DFT results

compound; system; functional; remark; result
SiHI2/Si-terminated NiSi2(111) with an I precoverage of 6.1 nm⁻²; surface cell area 1.15 nm²; rev-vdW-DF2; -; "q_Bader(ads) -0.04 e; work function shift upon adsorption -0.15 eV; highest-frequency harmonic mode of the adsorbate 2195 cm⁻¹"
rock-salt PbS; platinum replacing lead (PtPb); HSE06; "spin-orbit coupling matters here, and is left out; less sure for a partly filled d or f shell; this method missed its lab check"; "(2-/0) level relative to the valence band maximum 0.39 eV; (2-/0) level's depth below the conduction band minimum 0.41 eV"
interstitial O near the interface of SiO2 on Si(111); 5.6 Å into the amorphous SiO2 from interface 2, bonded to 2 Si at charge 0, bonded to 2 Si at charge -2; r2SCAN; "one site in one model; one charge is only metastable; the defect moves or rebonds away from this site; the same calculation in HSE06 missed its lab check"; thermodynamic charge-state transition energy (0/-1) from the top of the silicon valence band -0.21 eV
a-InGaZnO (In:Ga:Zn = 1:4:1); "O atom (bonded to 2 Ga and 1 Zn; to 2 Ga and 2 Zn without the defect; 2.71 Å from the defect) at interstitial H (charge -1; as a hydroxyl; nearest metals Ga at 2.5 Å, Ga at 2.5 Å, Ga at 2.7 Å, Ga at 2.9 Å and Zn at 2.9 Å)"; r2SCAN; "such values missed their lab check; a learned potential made the glass; metals trap two of the electrons, and in HSE06 such forms are almost never as stable as charge +1; includes a lasting rearrangement of the glass"; "¹⁷O C_Q 5.71 MHz; EFG asymmetry parameter η 0.82"
the gas-phase ligand exchange TiH3F + SiH4 → TiH4 + SiH3F; -; PW6B95-D3(BJ)//ωB97X-D3(BJ); "not checked against measurements; the saddle lies below the separated products"; enthalpic barrier at 298 K from infinitely separated reactants along the singlet reaction path 89.4 kJ mol⁻¹
4H-SiC; boron–boron complex (BSi–BSi), 4H polytype, charge -1, C1 symmetry, local vibrational mode: the 4th highest of 5, in a phonon gap; r2SCAN; -; "kinetic energy distribution (KED) fraction for one carbon atom 1.77 Å from the defect's boron 0.38; kinetic energy distribution (KED) fraction for one carbon atom 1.75 Å from the defect's boron 0.23; fraction of the mode's kinetic energy on the defect B atom that is farther from its nearest C 0.17"
(Ga, Lu) co-doped layered hexagonal AlN with 12.5% Ga and 12.5% Lu on the cation sites, layers held flat; 0 GPa, Al36Ga6Lu6N48 quasirandom supercell, single configuration; LDA; the same calculation in HSE06 missed its lab check; calculated bandgap (counting any defect levels) 2.64 eV
wurtzite AlN; vacancy–silicon complex (VAl–SiAl), charge -1, spin 1/2, about C1 symmetry, nucleus: Al with 4 N at 1.86 to 1.89 Å, 1.88 Å from the atom with the most spin; DD-PBE0 on HSE06 geometries; -; "²⁷Al nuclear quadrupole coupling constant (NQCC) -4.41 MHz; site spin magnetisation (Voronoi-cell integration) 0.003 electrons"